{"compound": "tetragonal VPtGa", "space_group": "I4mm, No. 107", "system": "neutral Pt-on-Ga antisite defect (Pt_Ga), 27-atom cell, from the pure elements", "method": "BEEF-vdW", "remark": "doubtful: it includes the strain energy of another functional's geometry", "energy of formation [eV]": -0.51}
{"compound": "La6SbTe3S2", "space_group": "C2/m", "system": "Se substituting for S, 1 in 6", "method": "r2SCAN", "substitutional energy [eV]": 0.28}
{"compound": "triclinic PbCdSeTe", "space_group": "P1, No. 1", "system": "neutral Te interstitial (Te_i), 36-atom cell, from the pure elements", "method": "rVV10", "energy of formation [eV]": 0.69}
{"compound": "Sc3In2Te6", "space_group": "C2/m", "method": "TM", "remark": "doubtful: it includes the strain energy of another functional's geometry", "E_form [eV atom⁻¹]": -0.91}
{"compound": "L12 TiAl3", "space_group": "Pm-3m", "system": "Cd substituting for Ti, 1 in 8", "method": "HSE06", "remark": "doubtful: it includes the strain energy of another functional's geometry", "substitutional energy [eV]": 2.96}
{"compound": "PdSeS", "space_group": "P3m1", "system": "sheet, 5 layers", "method": "LDA", "remark": "doubtful", "vacuum work function [eV]": 4.91}
{"compound": "orthorhombic LuCoH3", "space_group": "Cmcm, No. 63", "method": "r2SCAN", "density of electronic states g(E) within roughly 0.4 eV on either side of the Fermi level [states/eV per atom]": 0.211}
{"compound": "tetragonal CaAg2Zn2", "space_group": "I4/mmm, No. 139", "system": "(100) slab, 6.3 Å film", "method": "HSE06", "vacuum work function [eV]": 3.70}